DFT results

orthorhombic AlCaLaSn (space group Amm2, orthorhombic) was studied in AM05 (remark: doubtful: it includes the strain energy of another functional's geometry), where its enthalpy of formation equals -0.52 eV atom⁻¹.